DFT results

## clean TiN(100) surface after addition of 8.4 F/nm², recoil ejection of F from the surface, outermost F atom with 1 F-Ti bond to the surface, 6.553 eV recoil along the outward surface normal, 0.71 nm² cell, 0 K, single trajectory
r2SCAN molecular dynamics results
force pulling the F back (at 6.92 fs): 3.90 eV/Å
force pulling the F back (at 15.3 fs): 2.98 eV/Å
force pulling the F back (at 24.01 fs): 1.91 eV/Å
force pulling the F back (at 36.91 fs): 0.80 eV/Å
force pulling the F back (at 52.22 fs): 0.26 eV/Å

## bare p(2×2) buckled-dimer (100) surface of silicon modified by adding 6.8 HF per square nanometer, recoil ejection of F from the surface, outermost F atom with 1 F-Si bond to the surface, 8.629 eV recoil along the outward surface normal, 1.18 nm² cell, 0 K, single trajectory
r2SCAN molecular dynamics results
force pulling the F back (at 5.96 fs): 4.42 eV/Å
force pulling the F back (at 12.88 fs): 3.77 eV/Å
force pulling the F back (at 21.25 fs): 2.78 eV/Å
force pulling the F back (at 30.25 fs): 1.73 eV/Å
force pulling the F back (at 42.25 fs): 1.03 eV/Å
force pulling the F back (at 57.25 fs): 0.59 eV/Å

## fluorinated monoclinic HfO2(001), with 7.6 bridging F per nm², recoil ejection of F from the surface, kick along the outward normal to the F atom, which has 2 F-Hf bonds to the surface and is outermost, 1.06 nm² cell at 0 K, one trajectory after a recoil of 8.735 eV
r2SCAN molecular dynamics results
remark: the fragment may still share charge with the slab where its flight was stopped
force pulling the F back (at 55.83 fs): 0.40 eV/Å